Simulation summary

[AM05] (11-20) CuNaBrI surface in P3m1, 8.7 Å film: electron affinity (EA) = 2.0 eV
[r2SCAN meta-GGA] Co5V in C2/m (remark: doubtful): volume per atom = 11 Å³ per atom
[r2SCAN meta-GGA] Zn2SeTe in R3m, neutral Te vacancy (site 1 of 4), 48-atom cell, from the pure elements: energy of formation = 3.4 eV
[DFT (PBEsol)] Cs2GeSe4 in P-1, neutral V_Cs defect (site 1 of 2), 28-atom cell, from the pure elements: energy of formation = 3.6 eV
[vdW-DF] 2H-barium nickelate, Mg_Ni defect, 1 in 6 (remark: doubtful: it includes the strain energy of another functional's geometry): substitutional energy = -1.3 eV
[DFT-LDA] HfZrN2O in I4mm (remark: doubtful): average electron effective mass = 0.32 mₑ
[r2SCAN meta-GGA] Pt2Zr2GeSi in R3m: volume per atom = 19 Å³ per atom
[EAM (force field)] (010) CoMo2W2 surface in Cm, 7.8 Å film: surface energy per unit area = 2.7 J/m²
[DFT (PBEsol)] (0001) In3Mg4 surface in P63/m, 10.6 Å film: surface energy per unit area = 0.5 J/m²
[DFT (PBEsol)] Sc4RbCs3S8 in R3m: modulus of rigidity (Hill average) = 28.86 GPa, Young's modulus (Voigt–Reuss–Hill average) = 72.69 GPa, elastic constant C11 = 87.62 GPa, elastic constant C12 = 30.89 GPa, elastic constant C13 = 26.26 GPa, elastic constant C33 = 112.8 GPa
[HSE06 hybrid DFT] CuInSn in P42/mmc, (101) surface, 14.6 Å film: theoretical VBM–CBM gap = 0.0 eV
[r2SCAN+rVV10] Al2In3Sc3N8 in P3m1, neutral In_Al defect (site 2 of 2), 32-atom cell: theoretical largest energy gap near the Fermi level = 1.946 eV, theoretical HOMO-LUMO gap = 1.946 eV
[HSE06 hybrid DFT] InScN2 in Pmmm, neutral V_N defect (next to 6 Sc), 24-atom cell: theoretical largest energy gap near the Fermi level = 1.213 eV, theoretical HOMO-LUMO gap = 0.000 eV
[HSE06 hybrid DFT] BeZnS2, (010) film, about 7 Å thick ({110} on the underlying cubic axes), with Se for the outermost S: theoretical VBM–CBM gap = 3.7 eV
[r2SCAN meta-GGA] tetragonal perovskite strontium hafnate, Sc_Sr defect, 1 in 6: cell spin magnetic moment = 1 Bohr magnetons, highest spin moment of any atom = 0.688 Bohr magnetons
[HSE06 hybrid DFT] IrGeSe in P21, (100) surface, 11.2 Å film: theoretical E_g (direct) = 0.505 eV
[PET-MAD-S 1.6 (machine-learned potential)] In6Ag7 in R-3m, neutral V_Ag defect (6-fold site), 26-atom cell, Ag-rich: energy of formation = 0.4 eV
[HSE06+D3(BJ)] calcium perrhenate in C2/m: theoretical VBM–CBM gap = 5.5 eV
[vdW-DF2] Sc4GeC2Bi in P-6m2: D(E) averaged from about 0.4 eV below to about 0.4 eV above E_F = 0.317 states/eV per atom
[DFT (PBEsol)] Ni2Co2Fe3 in R3m, Pd_Ni defect (site 2 of 2), 12.5% Pd: a = 2.481 Å, lattice parameter c = 43.05 Å, average bond length at the dopant site (12 nearest neighbors) = 2.512 Å, change in cell volume per atom = 2.010 %
[DFT (PBEsol)] (100) MnCaOS surface in Cmc21, 3.7 Å film (remark: not the ground state): highest spin moment of any atom = 3.790 Bohr magnetons
[rMS-RPBEl] D024 Pd3Ti, Sb_Pd defect (site 2 of 2), 1 in 36: D(E) averaged from about 0.4 eV below to about 0.4 eV above E_F = 0.650 states/eV per atom
[HSE06 hybrid DFT] VSn2 in I4/mcm, (101) surface, 10.3 Å film: theoretical VBM–CBM gap = 0.0 eV
[HISS] Ca3ZrPd4 in P4/mmm, (110) surface, 4.8 Å film: theoretical VBM–CBM gap = 0.0 eV
[DFT (PBEsol)] Y4As3Te in Pmmm, neutral V_Te defect, 32-atom cell: D(E) averaged from about 0.4 eV below to about 0.4 eV above E_F = 0.278 states/eV per atom
[rev-vdW-DF2] (11-20) AlCuPt surface in P-3m1, 6.4 Å film (remark: doubtful): D(E) averaged from about 0.2 eV below to about 0.2 eV above E_F = 0.438 states/eV per atom
[MACE-MPA-0 (machine-learned potential)] Zr3C2N in P-3m1: elastic constant C44 = 188.6 GPa, Voigt-Reuss-Hill Poisson ratio ν_VRH = 0.219, longitudinal sound speed in the polycrystalline material = 8.693 km/s, transverse sound velocity v_t of the polycrystalline aggregate = 5.213 km/s, Debye temperature from elastic constants = 733.4 K
[r2SCAN+D3(BJ)] GeSbTe in Pnna: harmonic average of the effective mass of holes over crystal directions = 0.699 mₑ
[DFT (PBEsol)] Cu5Ge in Cmmm: Debye temperature from elastic constants = 348.5 K
[HSE06 hybrid DFT] W4Nb in I4/m: volume per atom = 16 Å³ per atom
[DFT (PBEsol)] Y4SeS2 in R-3m: elastic constant C33 = 126.6 GPa, elastic constant C44 = 40.10 GPa, Voigt-Reuss-Hill Poisson ratio ν_VRH = 0.291, longitudinal sound speed in the polycrystalline material = 5.030 km/s, transverse sound velocity v_t of the polycrystalline aggregate = 2.729 km/s, Debye temperature from elastic constants = 317.6 K
[MACE-MPA-0 (machine-learned potential)] ZnTiSc2N in P4/mmm, neutral N_i defect, 30-atom cell, from the pure elements: energy of formation = -2.4 eV